DFT results

| Compound | System | Theory | Remark | ⁴⁷Ti isotropic hyperfine coupling constant [MHz] | A_dip(⁴⁷Ti) (A∥ = A_iso + 2A_dip) [MHz] |
|---|---|---|---|---|---|
| rutile titanium(IV) oxide | palladium incorporated on the titanium sublattice, charge +1, spin 1/2, about C1 symmetry, nucleus: Ti with 6 O at 1.80 to 2.16 Å, 2.16 Å from the atom with the most spin | DD-PBE0 on HSE06 geometries | hardly checked against measurements for such a metal; a lower, rearranged state exists | 2.21 | -0.15 |